{"formula": "rhombohedral BaTiO3", "case": "argon in an interstitial position", "xc": "DD-RSH-CAM", "dNN(Ar–Ti) at q = +4 [Å]": 2.39}